Crystal & Space group & Case & Method & Result \\
\hline
Na2Pr4O2Cl9 & P21/m & (100) surface, ending in 4 Cl over 2 Na & r2SCAN & shift of the outer Cl atoms toward the vacuum, relative to the slab midplane 0.02 angstrom \\
(001) monoclinic AgAlP2S6 surface & C2 & terminated by 3 S, with P beneath & r2SCAN+rVV10 & shift of the outer S atoms toward the vacuum, relative to the slab midplane 0.01 angstrom \\
monoclinic lanthanum orthoantimonate (LaSbO4) & P21/c & (001) face, O-terminated, with LaO beneath & r2SCAN & shift of the outer O atoms toward the vacuum, relative to the slab midplane -0.01 angstrom \\
(001) monoclinic SbAsO4 surface & P21/m & Sb-terminated, with 2 O beneath & r2SCAN+rVV10 & shift of the outer Sb atoms toward the vacuum, relative to the slab midplane -0.08 angstrom \\
monoclinic Ba5Nb2O9(O2) & C2/c & (11-1) face, O-terminated, with Ba3O4 beneath & r2SCAN & shift of the outer O atoms toward the vacuum, relative to the slab midplane -0.60 angstrom \\
(0001) trigonal La2CF2 surface & P-3m1 & F-terminated, with La beneath & r2SCAN & shift of the outer F atoms toward the vacuum, relative to the slab midplane -0.05 angstrom \\
Mg3VO4 & P2/c & (121) surface, ending in Mg3VO4 over Mg3VO4 & r2SCAN+U & shift of the outer O atoms toward the vacuum, relative to the slab midplane 0.01 angstrom; shift of the outer V atoms toward the vacuum, relative to the slab midplane 0.00 angstrom; shift of the outer Mg atoms toward the vacuum, relative to the slab midplane -0.04 angstrom \\
(100) cubic VAl10 surface & Fd-3m & terminated by half a layer of Al, with 2 Al beneath & r2SCAN & shift of the outer Al atoms toward the vacuum, relative to the slab midplane 0.00 angstrom \\